Formula; Symmetry; Case; Method; Remark; Result; observed
M-type lutetium orthotantalate; -; -; HSE06; -; heat of formation -3.4 eV per atom; -
hexagonal CaAg5; P6/mmm; -; MS-B86bl; -; average volume per atom 21 Å3/atom; -
monoclinic TiNb2CN2; Cm; -; SevenNet-l3i5 (machine-learned potential); without LO-TO splitting; maximum zone-center phonon frequency (no LO-TO splitting) 596 cm^-1; -
V2MoRu; Fm-3m; on the lattice of Nb2MoRu; PBEsol; doubtful; mean magnitude of the group velocity on the Fermi surface 2.281 10⁵ m/s; -
hexagonal CuIn; P63/mmc; -3% [1-100] uniaxial strain; HSE06; doubtful: the k-mesh, or the interpolation on it, may be too coarse; "E_strained − E_unstrained 2.969 meV atom⁻¹; uniaxial tensile stress (negative in compression) -0.172 GPa"; -
orthorhombic TiGeO4; P21212; -; r²SCAN; -; "lowest q = 0 optical phonon frequency ν_opt (minus sign if imaginary) 165.8 cm^-1; orientation-averaged phonon thermal conductivity at room temperature 10.07 W/mK; average lattice thermal conductivity of the isotopically pure crystal at room temperature 10.18 W/mK"; -
tetragonal In2SnPb; I-4m2; -1% [010] uniaxial strain; LDA; without LO-TO splitting; maximum zone-center phonon frequency (no LO-TO splitting) 104 cm^-1; -
rhombohedral InGaNAs; R3m; -; HSE06; doubtful: it includes the strain energy of another functional's geometry; heat of formation 0.0 eV per atom; -
BaCuSn3; I4mm; -; r²SCAN; without LO-TO splitting; maximum zone-center phonon frequency (no LO-TO splitting) 166 cm^-1; -
HfPdCuIn; F-43m; -; PBEsol; -; lowest q = 0 optical phonon frequency ν_opt (minus sign if imaginary) 114.5 cm^-1; -
rhombohedral Mg3Al2Se6; R3; -; PBEsol; -; bulk elastic modulus 33 GPa; -
monoclinic Mg2AgZn2Hg; C2/m; -; HSE06; -; bulk elastic modulus 68 GPa; -
rhombohedral Zn2STe; R3m; -; LDA; -; theoretical E_g^dir 0.317 eV; -
monoclinic As2SSe2; C2/m; -; LDA; -; theoretical E_g^dir 0.530 eV; -
monoclinic Ni4TeS3; Pm; [100] axis strained by +1.5%, remaining dimensions unchanged; r2SCAN+rVV10; -; "nearest-neighbor distance averaged over all atoms 2.205 Å; shortest Te nearest-neighbour distance 2.449 Å; d_max from Te to its first coordination shell 2.584 Å"; -
Hf3TiPd2; P4mm; -; r²SCAN; -; theoretical VBM–CBM gap 0.0 eV; -
monoclinic Bi2SO6; C2/c; -; PBEsol; -; ε_s 38; -
hexagonal hydrogen; P63/mmc; at 1 GPa; sX-LDA; without LO-TO splitting; maximum zone-center phonon frequency (no LO-TO splitting) 4473 cm^-1; -
orthorhombic Mg2Cl3Br; Pmm2; -; GLLB-SC; doubtful; harmonic mean of the directional hole effective masses 1.954 m_0; -
rhombohedral La2AsTe; R-3m; biaxial ε_∥ = -0.5%, (11-20) plane; PBEsol; -; average volume per atom 30 Å3/atom; -
tetragonal SrHg2Si2; I4/mmm; -; rev-vdW-DF2; -; lowest q = 0 optical phonon frequency ν_opt (minus sign if imaginary) -40.14 cm^-1; -
trigonal IrSF; P3m1; at 2 GPa; rVV10; -; lowest q = 0 optical phonon frequency ν_opt (minus sign if imaginary) 232.5 cm^-1; -
tetragonal Cs2NaInBr5Cl; I4mm; -; r²SCAN; -; "mean electronic dielectric constant ε_∞ 3.046; isotropically averaged refractive index n(λ → ∞) 1.745"; -
ZrRuTe; F-43m; -; HSE06; -; theoretical VBM–CBM gap 1.9 eV; -
tetragonal Sc3Au2Cu; P4/mmm; -; SevenNet-0 (machine-learned potential); without LO-TO splitting; maximum zone-center phonon frequency (no LO-TO splitting) 167 cm^-1; -
Cs2CdCl3I; I4mm; -; PBEsol; -; bulk elastic modulus 15 GPa; -
zinc-blende magnesium telluride; -; -; MS2; -; theoretical VBM–CBM gap 3.1 eV; band gap = 3.4 eV (zincblende, direct, low temperature)
rhombohedral Ag2HfI6; R-3; -; GW (G0W0 from PBEsol); -; theoretical VBM–CBM gap 2.5 eV; -
monoclinic CuAgCdGeS2Te2; C2; in the unit cell of CuAgCdSiS2Te2; HISS; -; theoretical E_g^dir 1.205 eV; -
tetragonal MgRh2PtB; P4/mmm; -; SCAN; -; DOS within ~0.2 eV of E_F 0.655 states/eV per atom; -
orthorhombic NbAu; Cmme; -; PET-OMAD-S (machine-learned potential); -; average volume per atom 17 Å3/atom; -
monoclinic KRbMg3GeP4; P2; -; GW (G0W0 from HSE06); -; theoretical VBM–CBM gap 2.2 eV; -